Calculated properties

Q: What does r2SCAN+rVV10 give for EtCOOH adsorbed on fluorinated α-Al2O3(0001), with 15.3 bridging F per nm² (coverage 0.73 per nm², intact)?
A: The closest nonbonded contact between adsorbate O and surface Al is 3.29 Å.